Computed values

r²SCAN+rVV10//rev-vdW-DF2 predicts that the elementary step MoO2F2* + * → MoO2F* + F* on Mo(111) (remark: the same calculation in rev-vdW-DF2 missed its lab check; no saddle, as the path falls straight to the products) has an E_a along the proposed path (from the adsorbed reactant) of 0.26 eV and an apparent barrier along the proposed path, referenced to the gas-phase reactant of -5.95 eV.

HSE gives substitutional defect Cr_W in an unsupported 2H-WSe2 sheet one monolayer thick a charge state with the lowest formation energy at midgap E_F of 0.00 e, a highest accessible stable charge state q of 0.00 e and a lowest thermodynamically stable charge state of -1 e.

ωB97M-V/C-PCM//B3LYP-D4 with no outer waters gives VO2(H2O)4+ + H2O2 = VO(O2)(H2O)4+ + H2O (aqueous) (ligand, in any protonation state: peroxide) (remark: not checked against measurements, and ωB97M-V/SMD's mean absolute error on binding constants is 8.1 log units) a log K value for the reaction at 25 °C of 6.7.

HSE06 on r²SCAN geometries gives an O atom (bonded to 1 Ga and 2 Zn; 3.34 Å from the defect) at an O vacancy (charge +2; the missing O was bonded to 1 Ga and 2 Zn; nearest metals Zn at 2.3 Å, Zn at 3.0 Å, Ga at 3.4 Å, Zn at 3.5 Å and Ga at 3.6 Å) in amorphous InGaZnO4 (remark: such values missed their lab check; a learned potential made the glass; includes a lasting rearrangement of the glass) a nuclear quadrupole coupling constant C_Q of ¹⁷O of 4.71 MHz.